Relaxed structures from a DFT study of interstitial H near the interface of SiO2 on Si0.5Ge0.5(001) strained to Si

They can include metastable forms and reference structures, such as a clean host or a free molecule. Learned potentials proposed many of the starting structures, and made any amorphous part.

A periodic cell (Ge44H7O69Si89, charge +1), relaxed in HSE06:
209
Lattice="10.8886 0 0 0 10.8886 0 0.5626 0.159 30.5215" pbc="T T T"
O 2.876 8.095 0.113
O 8.361 2.656 0.271
Si 4.159 9.011 0.433
Si 4.403 4.138 0.62
Si 1.684 7.03 0.603
Si 1.281 1.279 0.704
Si 9.171 9.105 0.749
Si 7.277 1.524 0.774
Si 7.579 7.308 0.764
Si 9.436 3.763 0.851
H 3.58 10.155 1.412
Si 2.8 5.362 1.881
Si 8.341 5.473 2.026
Ge 5.702 8.108 1.995
Ge 0.157 8.226 1.97
Ge 5.726 2.808 2.053
Si 8.283 10.809 2.119
Ge 0.076 2.629 2.215
Si 2.631 0.205 2.263
Ge 4.178 6.73 3.336
Si 1.521 4.083 3.422
Ge 4.245 1.477 3.459
Si 7.02 4.162 3.495
Ge 9.719 6.8 3.45
Si 1.444 9.52 3.51
Si 6.873 9.571 3.491
Ge 9.596 1.25 3.59
Si 2.885 8.171 4.78
Si 8.293 8.198 4.805
Si 2.866 2.811 4.862
Si 8.31 2.765 4.88
Ge 0.166 5.402 4.878
Ge 5.554 5.428 4.862
Ge 5.526 10.895 4.904
Ge 0.112 10.814 4.986
Ge 1.567 6.813 6.246
Ge 6.972 6.828 6.243
Ge 1.541 1.385 6.263
Ge 6.961 1.396 6.279
Si 4.19 4.107 6.293
Si 9.658 4.065 6.278
Si 4.152 9.51 6.253
Si 9.583 9.477 6.311
Si 8.297 5.407 7.637
Ge 0.149 2.748 7.696
Ge 5.578 2.772 7.688
Si 2.867 5.438 7.688
Ge 5.577 8.214 7.66
Ge 11.028 8.167 7.665
Si 2.834 10.852 7.655
Si 8.28 10.868 7.679
Ge 4.174 1.356 9.043
Ge 9.627 1.351 9.095
Si 1.543 4.085 9.081
Si 6.983 4.099 9.08
Ge 4.203 6.821 9.096
Ge 9.643 6.761 9.054
Si 1.502 9.53 9.068
Si 6.942 9.551 9.082
Si 8.296 8.17 10.412
Si 2.882 2.748 10.467
Si 8.298 2.76 10.493
Ge 5.604 5.42 10.494
Ge 11.029 5.385 10.478
Si 2.846 8.219 10.476
Ge 11.021 10.845 10.499
Ge 5.547 10.894 10.474
Si 9.591 9.48 11.833
Ge 1.56 1.359 11.874
Ge 6.909 1.409 11.897
Si 4.218 4.072 11.882
Si 9.657 4.068 11.902
Ge 1.537 6.784 11.866
Ge 7.006 6.818 11.889
Si 4.16 9.578 11.878
Ge 10.954 8.12 13.227
Ge 5.579 8.247 13.212
Si 8.216 10.802 13.184
Ge 11.064 2.729 13.277
Si 2.911 5.415 13.266
Si 8.339 5.417 13.301
Si 2.862 10.891 13.342
Ge 5.555 2.797 13.392
Ge 9.602 1.245 14.511
Ge 4.267 6.849 14.637
Si 1.459 9.445 14.57
Si 1.591 4.077 14.657
Si 6.91 9.54 14.68
Ge 4.169 1.394 14.841
Si 7.018 4.151 14.753
Ge 9.638 6.779 14.774
Si 10.934 10.721 15.87
Si 8.372 2.658 15.965
Si 2.805 8.168 15.977
Ge 11.13 5.383 16.091
Ge 5.82 5.715 16.129
Si 8.258 8.237 16.084
Si 3.017 2.998 16.223
Ge 5.615 10.882 16.188
O 1.08 0.885 16.576
Si 10.079 3.604 17.239
Si 7.318 1.165 17.422
Si 4.232 4.599 17.36
Si 1.833 6.575 17.395
Si 3.98 9.595 17.374
Si 9.435 9.751 17.368
Si 0.805 2.002 17.717
O 2.294 2.656 17.705
Ge 6.95 7.18 17.783
O 3.071 5.634 17.905
O 8.414 10.929 17.904
H 3.064 10.549 18.056
O 5.022 3.967 18.631
H 9.644 4.006 18.587
O 6.813 2.011 18.718
O 1.112 7.205 18.706
O 9.996 8.946 18.681
Si 5.346 8.552 18.904
O 11.228 1.21 19.045
Si 6.328 3.401 19.385
O 7.551 4.472 19.418
Si 10.644 7.665 19.439
O 9.607 6.408 19.468
Si 8.029 6.017 19.654
O 5.945 9.845 19.739
O 4.781 7.524 20.055
Si 10.944 1.237 20.629
O 5.856 3.104 20.884
O 11.059 8.143 20.924
O 9.355 1.176 20.986
O 0.686 2.607 21.171
O 7.765 6.315 21.239
Si 5.661 10.404 21.236
O 0.723 10.78 21.247
O 4.669 0.783 21.3
O 3.273 2.959 21.529
Si 4.731 2.337 21.743
Si 4.595 7.668 21.661
O 7.064 10.888 21.845
O 1.617 4.964 21.91
Si 10.954 9.441 21.879
O 3.074 7.261 22.012
Si 8.618 0.252 22.104
Si 1.797 3.344 22.068
O 4.96 9.197 22.067
O 9.377 9.715 22.138
O 5.56 6.682 22.491
Si 7.05 6.103 22.679
Si 2.359 6.066 22.826
O 7.011 4.548 23.144
O 5.235 2.522 23.273
O 0.804 9.154 23.277
O 8.769 0.972 23.536
O 1.525 2.825 23.571
O 3.496 5.236 23.625
O 1.374 6.687 23.938
O 7.765 6.944 23.865
Si 6.23 3.493 24.099
H 1.987 3.231 24.307
Si 0.701 8.057 24.448
O 10.067 7.731 24.788
O 7.234 2.558 24.949
Si 8.123 1.209 24.981
O 5.365 4.347 25.172
Si 3.953 5.11 25.153
Si 8.625 7.204 25.202
O 7.224 10.798 25.397
O 2.783 4.212 25.837
O 4.09 6.566 25.827
O 1.409 8.622 25.769
O 9.347 1.432 26.016
O 8.753 5.809 26.034
O 7.987 8.356 26.157
O 5.476 8.834 26.223
Si 6.927 9.552 26.388
H 2.856 10.613 26.371
O 0.794 2.676 26.662
Si 4.579 7.661 26.906
Si 2.179 9.435 26.923
Si 10.187 2.226 27.129
Si 2.065 3.555 27.118
O 9.393 3.599 27.492
Si 8.996 5.175 27.496
O 3.289 8.403 27.548
O 3.151 2.612 27.857
O 5.33 4.144 27.928
O 6.992 10.193 27.89
O 5.433 6.838 28.028
O 1.645 4.748 28.113
O 1.123 9.932 28.052
O 10.204 6.011 28.215
O 5.4 1.435 28.269
O 7.631 5.348 28.343
O 10.386 1.176 28.361
Si 4.603 2.819 28.521
Si 6.047 5.447 28.591
Si 6.218 0.222 28.957
Si 0.594 5.501 29.067
Si 11.061 10.762 29.054
O 9.955 9.762 29.706
O 5.168 10.12 29.741
O 1.407 6.689 29.81
H 7.78 7.248 29.87
O 7.241 0.888 30.002
O 4.459 3.124 30.108
O 10.924 4.447 30.146
O 5.757 5.392 30.197
H 2.51 2.336 30.294
O 1.02 0.342 30.352

A periodic cell (Ge44H7O69Si89, charge +1), relaxed in HSE06:
209
Lattice="10.8886 0 0 0 10.8886 0 0.5626 0.159 30.5215" pbc="T T T"
O 2.888 8.134 0.15
O 8.38 2.663 0.261
Si 4.42 4.08 0.572
Si 1.706 7.067 0.57
Si 3.941 9.315 0.61
Si 1.339 1.237 0.704
Si 7.29 1.529 0.747
Si 7.574 7.34 0.721
Si 9.188 9.108 0.732
Si 9.452 3.772 0.841
Si 2.778 5.303 1.785
Ge 5.694 8.248 1.866
Ge 5.733 2.781 2.047
Si 8.325 5.489 1.999
Ge 0.16 8.208 1.968
Si 2.823 10.868 2.005
Si 8.284 10.804 2.103
Ge 0.105 2.611 2.175
Ge 4.474 6.49 3.035
Ge 4.222 1.384 3.36
Si 1.539 4.06 3.396
Ge 9.717 6.787 3.43
Si 1.446 9.599 3.422
Si 7.042 4.139 3.472
Si 6.894 9.535 3.485
Ge 9.601 1.263 3.559
H 3.544 7.58 3.903
Si 2.889 2.752 4.791
Ge 0.169 5.382 4.841
Si 8.319 8.191 4.796
Si 8.322 2.757 4.865
Ge 5.603 5.388 4.878
Ge 0.117 10.832 4.95
Ge 5.542 10.898 4.859
Si 2.68 8.37 4.975
Ge 1.541 1.394 6.239
Si 4.172 4.073 6.249
Ge 6.983 6.847 6.236
Ge 6.96 1.393 6.258
Si 9.659 4.068 6.264
Ge 1.516 6.775 6.276
Si 9.6 9.487 6.287
Si 4.186 9.576 6.292
Si 8.297 5.411 7.627
Ge 0.151 2.751 7.681
Ge 5.579 2.775 7.666
Si 2.876 5.417 7.673
Ge 5.577 8.211 7.665
Ge 11.008 8.18 7.68
Si 2.826 10.891 7.671
Si 8.283 10.869 7.658
Ge 4.179 1.381 9.049
Ge 9.629 1.351 9.079
Si 1.54 4.083 9.074
Si 6.983 4.098 9.065
Ge 4.201 6.811 9.086
Ge 9.629 6.763 9.059
Si 1.508 9.533 9.065
Si 6.948 9.558 9.074
Si 8.289 8.177 10.414
Si 2.879 2.76 10.471
Si 8.298 2.759 10.48
Ge 5.606 5.418 10.486
Ge 11.029 5.388 10.472
Si 2.847 8.215 10.468
Ge 11.02 10.848 10.491
Ge 5.549 10.899 10.466
Si 9.591 9.485 11.829
Ge 1.558 1.361 11.868
Ge 6.91 1.413 11.891
Si 4.218 4.081 11.883
Si 9.654 4.068 11.892
Ge 1.534 6.787 11.862
Ge 7.001 6.82 11.885
Si 4.161 9.579 11.867
Ge 10.951 8.124 13.223
Ge 5.575 8.25 13.208
Si 8.214 10.806 13.18
Ge 11.06 2.731 13.27
Si 2.909 5.421 13.264
Si 8.337 5.418 13.293
Si 2.861 10.892 13.333
Ge 5.553 2.8 13.387
Ge 9.599 1.249 14.506
Ge 4.264 6.855 14.636
Si 1.457 9.449 14.565
Si 1.588 4.079 14.65
Si 7.015 4.154 14.748
Si 6.907 9.543 14.675
Ge 4.166 1.395 14.834
Ge 9.634 6.782 14.767
Si 10.931 10.724 15.865
Si 8.369 2.661 15.96
Si 2.8 8.173 15.974
Ge 11.127 5.386 16.084
Ge 5.817 5.718 16.124
Si 8.253 8.237 16.079
Si 3.01 2.998 16.219
Ge 5.612 10.884 16.183
O 1.073 0.887 16.576
Si 10.075 3.61 17.233
Si 7.314 1.168 17.416
Si 4.228 4.6 17.354
Si 1.828 6.578 17.39
Si 3.976 9.6 17.37
Si 9.431 9.751 17.362
Si 0.797 2.005 17.716
O 2.287 2.658 17.701
Ge 6.945 7.182 17.781
O 3.067 5.635 17.896
O 8.411 10.931 17.896
H 3.061 10.556 18.049
O 5.02 3.968 18.623
H 9.638 4.015 18.579
O 6.811 2.014 18.712
O 1.106 7.205 18.7
O 9.993 8.947 18.672
Si 5.341 8.554 18.901
O 11.209 1.217 19.041
Si 6.324 3.404 19.381
O 7.547 4.476 19.413
Si 10.64 7.667 19.436
O 9.602 6.412 19.464
Si 8.025 6.02 19.655
O 5.938 9.849 19.731
O 4.775 7.524 20.049
Si 10.934 1.243 20.63
O 5.849 3.106 20.877
O 11.057 8.148 20.918
O 9.348 1.185 21.001
O 0.683 2.612 21.162
O 7.76 6.317 21.238
Si 5.653 10.407 21.23
O 0.717 10.784 21.238
O 4.662 0.786 21.29
O 3.268 2.963 21.523
Si 4.725 2.339 21.738
Si 4.588 7.669 21.656
O 7.057 10.888 21.836
O 1.609 4.969 21.898
Si 10.95 9.445 21.874
O 3.065 7.266 22.003
Si 8.61 0.25 22.111
Si 1.791 3.35 22.062
O 4.952 9.199 22.059
O 9.372 9.715 22.128
O 5.553 6.683 22.484
Si 7.044 6.106 22.68
Si 2.347 6.073 22.818
O 7.007 4.549 23.14
O 5.232 2.521 23.266
O 0.802 9.163 23.271
O 8.747 0.949 23.552
O 1.516 2.833 23.563
O 3.485 5.242 23.614
O 1.358 6.693 23.925
O 7.754 6.95 23.865
Si 6.224 3.494 24.096
H 1.97 3.24 24.304
Si 0.692 8.066 24.443
O 10.054 7.752 24.776
O 7.224 2.557 24.948
Si 8.11 1.206 25
Si 3.941 5.115 25.142
O 5.354 4.351 25.159
Si 8.619 7.214 25.201
O 7.215 10.805 25.449
O 2.769 4.216 25.821
O 4.073 6.568 25.819
O 1.403 8.623 25.764
O 9.346 1.443 26.014
O 8.764 5.813 26.02
O 7.979 8.354 26.166
O 5.466 8.822 26.211
H 2.869 10.604 26.35
Si 6.911 9.541 26.419
O 0.795 2.678 26.656
Si 4.57 7.655 26.903
Si 2.183 9.437 26.913
Si 10.189 2.232 27.127
Si 2.07 3.554 27.109
O 9.401 3.608 27.489
Si 9.007 5.183 27.484
O 3.282 8.399 27.545
O 3.164 2.606 27.826
O 5.341 4.136 27.898
O 6.944 10.133 27.939
O 5.429 6.822 28.012
O 1.131 9.951 28.037
O 1.659 4.743 28.115
O 5.431 1.425 28.195
O 10.22 6.02 28.194
O 7.64 5.355 28.328
O 10.385 1.183 28.358
Si 4.627 2.795 28.469
Si 6.054 5.438 28.569
Si 6.188 0.221 28.975
Si 11.069 10.771 29.046
Si 0.611 5.52 29.052
O 9.968 9.759 29.69
O 1.427 6.717 29.779
H 7.832 7.241 29.821
O 5.11 10.236 29.823
O 7.253 0.918 29.967
O 4.506 3.059 30.068
O 10.934 4.486 30.148
O 5.77 5.355 30.176
H 2.51 2.326 30.28
O 1.012 0.345 30.351

A periodic cell (Ge44H7O69Si89, net moment 1 μB), relaxed in HSE06:
209
Lattice="10.8886 0 0 0 10.8886 0 0.5626 0.159 30.5215" pbc="T T T"
O 2.884 8.128 0.145
O 8.377 2.651 0.27
Si 4.422 4.065 0.579
Si 1.712 7.053 0.584
Si 3.946 9.299 0.621
Si 1.368 1.256 0.734
Si 7.604 7.355 0.712
Si 7.285 1.516 0.764
Si 9.222 9.109 0.751
Si 9.445 3.765 0.854
Si 2.778 5.266 1.757
Ge 5.696 8.203 1.854
Si 8.319 5.491 2
Ge 0.187 8.21 1.995
Si 2.829 10.855 2.024
Ge 5.735 2.776 2.059
Si 8.279 10.788 2.116
Ge 0.093 2.601 2.194
Ge 4.561 6.347 2.889
Ge 4.229 1.378 3.372
Si 1.536 4.063 3.394
Ge 9.718 6.785 3.434
Si 7.045 4.135 3.475
Si 6.871 9.513 3.482
Si 1.471 9.589 3.461
Ge 9.592 1.249 3.577
H 3.644 7.528 4.049
Si 2.885 2.755 4.792
Ge 5.585 5.387 4.838
Si 8.31 8.188 4.798
Si 8.331 2.757 4.866
Ge 0.184 5.398 4.853
Ge 5.536 10.885 4.875
Si 2.741 8.363 4.97
Ge 0.12 10.822 4.951
Ge 1.533 1.398 6.24
Si 4.169 4.089 6.24
Ge 6.951 6.843 6.219
Ge 6.957 1.398 6.254
Si 9.66 4.081 6.262
Ge 1.519 6.818 6.279
Si 9.592 9.488 6.289
Si 4.156 9.606 6.325
Si 8.282 5.422 7.615
Ge 0.147 2.763 7.679
Ge 5.569 2.783 7.658
Si 2.863 5.432 7.661
Ge 5.566 8.227 7.656
Ge 10.995 8.177 7.683
Si 2.822 10.92 7.695
Si 8.276 10.874 7.657
Ge 4.167 1.412 9.063
Ge 9.623 1.36 9.074
Si 1.536 4.098 9.07
Si 6.974 4.105 9.057
Ge 4.193 6.821 9.077
Ge 9.606 6.777 9.059
Si 1.494 9.542 9.063
Si 6.938 9.564 9.071
Si 8.274 8.187 10.42
Si 2.871 2.786 10.482
Si 8.29 2.767 10.474
Ge 5.596 5.427 10.478
Ge 11.013 5.399 10.462
Si 2.838 8.224 10.462
Ge 5.537 10.911 10.461
Ge 11.009 10.856 10.49
Si 9.58 9.496 11.829
Ge 1.548 1.372 11.864
Ge 6.902 1.419 11.886
Si 4.211 4.1 11.889
Si 9.645 4.078 11.886
Ge 1.524 6.795 11.855
Ge 6.987 6.827 11.885
Si 4.151 9.588 11.863
Ge 10.944 8.132 13.219
Ge 5.563 8.259 13.205
Si 8.205 10.816 13.182
Ge 11.051 2.74 13.267
Si 2.897 5.436 13.267
Si 8.327 5.425 13.29
Si 2.851 10.901 13.33
Ge 5.545 2.808 13.384
Ge 9.592 1.26 14.508
Si 1.578 4.086 14.648
Ge 4.251 6.87 14.637
Si 1.447 9.458 14.563
Si 7.008 4.16 14.745
Si 6.896 9.55 14.672
Ge 4.157 1.403 14.831
Ge 9.626 6.789 14.762
Si 10.921 10.731 15.863
Si 8.359 2.669 15.962
Si 2.788 8.184 15.977
Ge 11.117 5.393 16.082
Ge 5.806 5.723 16.118
Si 8.243 8.243 16.076
Si 3.001 3.005 16.215
Ge 5.602 10.891 16.182
O 1.066 0.885 16.586
Si 10.066 3.616 17.233
Si 4.218 4.607 17.348
Si 7.306 1.172 17.415
Si 1.82 6.583 17.386
Si 3.969 9.606 17.374
Si 9.421 9.755 17.358
Si 0.789 2.012 17.715
O 2.278 2.665 17.701
Ge 6.937 7.183 17.775
O 3.059 5.642 17.897
O 8.402 10.935 17.9
H 3.062 10.559 18.069
O 5.009 3.973 18.62
H 9.637 4.015 18.584
O 6.801 2.015 18.715
O 1.099 7.207 18.701
O 9.984 8.952 18.672
Si 5.335 8.551 18.897
O 11.204 1.23 19.047
Si 6.312 3.406 19.377
O 7.535 4.477 19.416
Si 10.63 7.669 19.43
O 9.593 6.413 19.461
Si 8.014 6.023 19.65
O 5.936 9.842 19.735
O 4.771 7.521 20.049
Si 10.926 1.243 20.632
O 5.833 3.108 20.873
O 11.048 8.145 20.915
O 9.341 1.179 21.003
O 0.672 2.606 21.181
O 7.757 6.319 21.237
Si 5.651 10.398 21.232
O 0.711 10.781 21.234
O 4.662 0.779 21.294
O 3.258 2.946 21.539
Si 4.722 2.332 21.742
Si 4.586 7.661 21.655
O 7.055 10.877 21.84
O 1.606 4.962 21.897
Si 10.948 9.441 21.872
O 3.064 7.257 22.003
Si 8.606 0.245 22.116
Si 1.784 3.345 22.076
O 4.949 9.191 22.061
O 9.372 9.711 22.134
O 5.55 6.671 22.482
Si 7.044 6.1 22.678
Si 2.344 6.065 22.819
O 7.013 4.541 23.132
O 5.24 2.513 23.265
O 0.811 9.159 23.263
O 8.742 0.946 23.553
O 1.507 2.839 23.579
O 3.477 5.229 23.613
O 1.351 6.687 23.92
O 7.75 6.944 23.865
Si 6.231 3.489 24.094
H 1.957 3.246 24.323
Si 0.692 8.064 24.438
O 10.049 7.759 24.753
O 7.229 2.554 24.948
Si 8.117 1.203 25.009
O 5.358 4.354 25.145
Si 3.943 5.114 25.143
Si 8.622 7.21 25.199
O 7.227 10.803 25.463
O 2.777 4.219 25.832
O 4.079 6.576 25.794
O 1.403 8.617 25.757
O 9.365 1.446 26.003
O 8.782 5.81 26.01
O 7.986 8.35 26.164
O 5.475 8.819 26.21
H 2.882 10.588 26.327
Si 6.919 9.537 26.434
O 0.811 2.68 26.657
Si 4.578 7.648 26.898
Si 2.189 9.432 26.906
Si 10.204 2.232 27.126
Si 2.085 3.551 27.127
O 9.407 3.605 27.473
Si 9.018 5.181 27.48
O 3.285 8.389 27.532
O 3.182 2.597 27.826
O 5.358 4.115 27.867
O 5.432 6.801 27.99
O 1.137 9.958 28.017
O 6.956 10.113 27.954
O 1.669 4.735 28.132
O 5.447 1.396 28.158
O 10.235 6.012 28.183
O 10.393 1.183 28.349
O 7.645 5.353 28.307
Si 4.658 2.772 28.458
Si 6.057 5.416 28.558
Si 6.189 0.208 28.985
Si 11.101 10.787 29.049
Si 0.613 5.514 29.068
O 10.012 9.784 29.712
O 1.416 6.72 29.787
H 7.891 7.25 29.806
O 5.102 10.229 29.822
O 7.248 0.917 29.97
O 4.579 3.018 30.051
O 10.92 4.473 30.144
O 5.768 5.332 30.153
O 1.088 0.39 30.304
H 2.559 2.388 30.364

A periodic cell (Ge44H7O69Si89, net moment 1 μB), relaxed in HSE06:
209
Lattice="10.8886 0 0 0 10.8886 0 0.5626 0.159 30.5215" pbc="T T T"
O 2.849 8.177 0.154
O 8.357 2.693 0.275
Si 1.268 1.348 0.598
Si 4.367 4.145 0.624
Si 1.677 7.1 0.583
Si 3.916 9.345 0.624
Si 9.058 9.107 0.682
Si 7.265 1.561 0.767
Si 7.429 7.357 0.764
Si 9.415 3.817 0.859
Si 2.799 0.134 1.858
Si 2.783 5.402 1.874
Ge 0.051 8.257 1.867
Si 8.297 5.531 2.016
Ge 5.576 8.248 1.978
Ge 5.705 2.815 2.054
Si 8.259 10.82 2.101
Ge 0.084 2.656 2.177
Si 1.263 9.827 3.124
Ge 4.268 6.673 3.305
Ge 4.203 1.395 3.354
Si 1.531 4.086 3.403
Ge 9.726 6.825 3.43
Ge 9.599 1.27 3.548
Si 7.046 4.145 3.481
Si 6.88 9.553 3.49
H 2.202 8.84 3.89
Si 2.89 2.768 4.792
Si 8.307 8.193 4.799
Si 8.327 2.76 4.856
Ge 0.189 5.416 4.86
Ge 5.596 5.388 4.858
Ge 0.128 10.832 4.914
Ge 5.525 10.895 4.865
Ge 3.125 7.872 5.069
Ge 1.569 1.365 6.221
Ge 6.97 1.382 6.25
Ge 6.992 6.815 6.236
Si 4.191 4.075 6.252
Si 9.681 4.061 6.254
Si 1.532 6.702 6.324
Si 4.252 9.522 6.321
Si 9.634 9.465 6.264
Si 8.321 5.393 7.625
Ge 0.172 8.14 7.636
Si 2.851 10.842 7.648
Si 8.312 10.847 7.642
Ge 0.179 2.73 7.665
Ge 5.59 2.759 7.663
Si 2.855 5.375 7.686
Ge 5.648 8.203 7.698
Ge 4.198 1.342 9.033
Ge 9.669 6.748 9.041
Ge 9.647 1.339 9.063
Si 1.566 4.028 9.1
Si 6.997 4.083 9.06
Ge 4.211 6.796 9.063
Si 1.524 9.505 9.051
Si 7.014 9.537 9.1
Si 8.344 8.15 10.427
Si 2.906 2.707 10.481
Si 8.317 2.743 10.472
Ge 5.613 5.404 10.473
Ge 11.051 5.362 10.464
Si 2.869 8.196 10.46
Ge 11.036 10.826 10.474
Ge 5.579 10.876 10.458
Si 9.627 9.467 11.837
Ge 1.576 1.321 11.871
Ge 6.932 1.394 11.885
Si 4.239 4.056 11.875
Si 9.672 4.052 11.886
Ge 1.558 6.764 11.855
Ge 7.021 6.797 11.873
Si 4.184 9.558 11.86
Ge 10.984 8.104 13.226
Ge 5.599 8.23 13.2
Si 8.237 10.788 13.176
Ge 11.082 2.711 13.261
Si 2.93 5.397 13.258
Si 8.353 5.398 13.29
Si 2.883 10.862 13.337
Ge 5.577 2.784 13.382
Ge 9.62 1.234 14.504
Si 1.606 4.061 14.646
Ge 4.282 6.837 14.628
Si 1.482 9.426 14.574
Si 7.034 4.138 14.749
Si 6.927 9.527 14.669
Ge 4.185 1.381 14.827
Ge 9.651 6.766 14.761
Si 10.95 10.708 15.862
Si 8.389 2.646 15.96
Si 2.822 8.149 15.979
Ge 11.146 5.372 16.08
Ge 5.833 5.704 16.123
Si 8.27 8.221 16.076
Si 3.03 2.983 16.213
Ge 5.634 10.873 16.177
O 1.089 0.866 16.586
Si 10.093 3.598 17.231
Si 7.335 1.155 17.416
Si 4.244 4.585 17.351
Si 1.845 6.559 17.396
Si 3.995 9.59 17.36
Si 9.447 9.737 17.355
Si 0.815 1.995 17.713
O 2.307 2.644 17.699
Ge 6.957 7.173 17.78
O 3.081 5.613 17.907
O 8.429 10.915 17.9
H 3.08 10.543 18.043
O 5.038 3.952 18.621
H 9.66 4.001 18.58
O 6.835 2.002 18.716
O 1.12 7.183 18.711
O 10.011 8.935 18.67
Si 5.352 8.551 18.895
O 11.23 1.219 19.048
Si 6.343 3.393 19.378
O 7.563 4.468 19.421
Si 10.653 7.657 19.439
O 9.611 6.405 19.481
Si 8.031 6.017 19.657
O 5.942 9.849 19.73
O 4.773 7.53 20.047
Si 10.94 1.248 20.631
O 5.864 3.099 20.876
O 11.064 8.152 20.921
O 9.351 1.19 20.991
O 0.683 2.618 21.172
O 7.756 6.318 21.241
Si 5.651 10.413 21.223
O 0.718 10.79 21.247
O 4.659 0.793 21.286
O 3.271 2.979 21.5
Si 4.725 2.348 21.729
Si 4.582 7.68 21.651
O 7.055 10.897 21.828
O 1.608 4.978 21.905
Si 10.948 9.449 21.875
O 3.059 7.278 22.001
Si 8.607 0.26 22.101
Si 1.8 3.359 22.06
O 4.945 9.21 22.055
O 9.368 9.722 22.12
O 5.547 6.697 22.482
Si 7.036 6.118 22.681
Si 2.344 6.087 22.823
O 6.988 4.563 23.145
O 5.211 2.538 23.262
O 0.79 9.171 23.277
O 8.741 0.966 23.537
O 1.548 2.833 23.561
O 3.485 5.263 23.618
O 1.351 6.707 23.926
O 7.743 6.964 23.865
Si 6.203 3.507 24.098
H 1.981 3.257 24.306
Si 0.679 8.075 24.452
O 10.04 7.756 24.775
O 7.208 2.565 24.936
Si 8.096 1.217 24.985
O 5.336 4.357 25.167
Si 3.928 5.132 25.153
Si 8.601 7.231 25.208
O 7.197 10.814 25.415
O 2.743 4.238 25.814
O 4.066 6.585 25.825
O 1.385 8.635 25.772
O 9.33 1.462 25.996
O 8.736 5.835 26.03
O 7.965 8.383 26.159
O 5.452 8.841 26.227
Si 6.895 9.571 26.416
H 2.834 10.618 26.376
O 0.777 2.687 26.638
Si 4.557 7.67 26.92
Si 2.153 9.446 26.936
Si 10.17 2.249 27.116
Si 2.046 3.566 27.105
O 9.385 3.627 27.473
Si 8.989 5.202 27.496
O 3.261 8.409 27.551
O 3.151 2.627 27.808
O 5.323 4.148 27.931
O 6.943 10.202 27.913
O 5.417 6.833 28.019
O 1.622 4.748 28.105
O 1.091 9.951 28.051
O 10.206 6.042 28.192
O 10.355 1.195 28.335
O 5.381 1.452 28.278
O 7.622 5.364 28.338
Si 4.581 2.83 28.525
Si 6.037 5.451 28.599
Si 6.184 0.239 28.999
Si 11.009 10.777 29.047
Si 0.593 5.534 29.061
O 9.877 9.774 29.644
O 1.443 6.712 29.77
O 5.153 10.183 29.818
H 7.679 7.234 29.87
O 7.255 0.939 29.976
H 2.244 2.438 30.069
O 4.393 3.142 30.107
O 10.894 4.509 30.147
O 5.749 5.379 30.199
O 0.932 0.363 30.357
